{"formula": "alpha-cristobalite SiO₂ (101) surface, single silanol coverage 4.9 /nm²", "case": "reaction O-SiMe3* + Sn(NMe2)4 → O-Sn(NMe2)3* + SiMe3(NMe2) (inhibitor's displacement; following O-H* + SiMe3(NMe2) → O-SiMe3* + HNMe2; the grafted Si is bonded to one O of the surface), 1.63 nm² supercell", "xc": "HSE06-D3(BJ)//r²SCAN+rVV10", "remark": "not checked against measurements; a lower path may exist", "surface reaction barrier from the adsorbed reactant, E_act [eV]": 2.51, "energy of the transition state above the separated reactants [eV]": 1.16, "reverse activation barrier measured from the adsorbed final state [eV]": 1.19}
{"formula": "Cl-terminated Si(100)-(2×1), one Cl per surface dimer atom", "case": "reaction AsH3 → AsH2* + H* (opening one of the surface's Si-Si bonds), surface cell area 1.18 nm²", "xc": "ωB97M-V//r²SCAN+rVV10", "remark": "r2SCAN+rVV10 missed its lab check on barriers", "E_TS − E_IS, with the adsorbed state as initial state (IS) [eV]": 2.22, "saddle-point energy relative to the isolated reactants [eV]": 2.06}